DFT results

According to GGA-PBEsol, orthorhombic MoNi3 [Pmmm] has a longitudinal speed of sound in a polycrystal of 6.248 km/s, a transverse speed of sound in a polycrystal of 3.190 km/s and an elastic Debye temperature of 470.7 K.
At the HSE12s level, tetragonal TaZnAl2 [P4/mmm] shows a longitudinal speed of sound in a polycrystal of 5.561 km/s, a transverse speed of sound in a polycrystal of 3.256 km/s and an elastic Debye temperature of 432.0 K.
According to PET-OMat-S (machine-learned potential), cubic Tm3PbB [Pm-3m] has a longitudinal speed of sound in a polycrystal of 3.786 km/s, a transverse speed of sound in a polycrystal of 2.393 km/s and an elastic Debye temperature of 270.3 K.
At the r²SCAN level, Ti6RhPd [Pm-3] (on the lattice of V6RhPd) shows a longitudinal speed of sound in a polycrystal of 6.644 km/s, a transverse speed of sound in a polycrystal of 2.489 km/s and an elastic Debye temperature of 353.2 K.
At the PET-MAD-S 1.6 (machine-learned potential) level, IrGa2 [Fm-3m] shows a longitudinal speed of sound in a polycrystal of 4.024 km/s, a transverse speed of sound in a polycrystal of 1.515 km/s and an elastic Debye temperature of 198.3 K.
According to PET-OMAD-S (machine-learned potential), high-pressure cubic palladium(II) fluoride has a longitudinal speed of sound in a polycrystal of 4.723 km/s, a transverse speed of sound in a polycrystal of 1.909 km/s and an elastic Debye temperature of 279.8 K.
According to PET-OMat-S (machine-learned potential), cubic NbB12 [Fm-3m] has a longitudinal speed of sound in a polycrystal of 11.47 km/s, a transverse speed of sound in a polycrystal of 7.183 km/s and an elastic Debye temperature of 1195 K.
At the r²SCAN level, orthorhombic BaEuAg2Cu2Ge4 [C222] shows a longitudinal speed of sound in a polycrystal of 4.105 km/s, a transverse speed of sound in a polycrystal of 2.282 km/s and an elastic Debye temperature of 276.8 K.
At the SevenNet-l3i5 (machine-learned potential) level, cubic ZrWMn4 [F-43m] shows a longitudinal speed of sound in a polycrystal of 5.135 km/s, a transverse speed of sound in a polycrystal of 1.527 km/s and an elastic Debye temperature of 217.6 K.
According to MACE-MPA-0 (machine-learned potential), cubic ErOH [F-43m] (remark: doubtful: the cell is unstable against strain in DFT) has a longitudinal speed of sound in a polycrystal of 5.014 km/s, a transverse speed of sound in a polycrystal of 2.799 km/s and an elastic Debye temperature of 412.2 K.
At the GGA-PBEsol level, hexagonal PuGe2 [P6/mmm] (remark: not the ground state) shows a longitudinal speed of sound in a polycrystal of 3.204 km/s, a transverse speed of sound in a polycrystal of 1.526 km/s and an elastic Debye temperature of 187.6 K.
At the GGA-PBEsol level, orthorhombic Pt3RuNi4 [Pmm2] shows a longitudinal speed of sound in a polycrystal of 5.095 km/s, a transverse speed of sound in a polycrystal of 2.560 km/s and an elastic Debye temperature of 366.7 K.
At the GGA-PBEsol level, Co2NiCu [P21/m] shows a longitudinal speed of sound in a polycrystal of 6.088 km/s, a transverse speed of sound in a polycrystal of 3.238 km/s and an elastic Debye temperature of 490.2 K.
According to MACE-MPA-0 (machine-learned potential), UPtCu4 [F-43m] has a longitudinal speed of sound in a polycrystal of 4.079 km/s, a transverse speed of sound in a polycrystal of 2.119 km/s and an elastic Debye temperature of 288.3 K.
At the AM05 level, cubic K2HfPoO6 [Fm-3m] shows a longitudinal speed of sound in a polycrystal of 6.126 km/s, a transverse speed of sound in a polycrystal of 3.848 km/s and an elastic Debye temperature of 521.2 K.
At the MACE-MPA-0 (machine-learned potential) level, PuGe3 [Pm-3m] (remark: not the ground state) shows a longitudinal speed of sound in a polycrystal of 3.728 km/s, a transverse speed of sound in a polycrystal of 2.015 km/s and an elastic Debye temperature of 248.6 K.